Mo2Co [I4/mcm, #140]
functional: r2SCAN
DOS within ~0.2 eV of EF: 0.997 states/eV per atom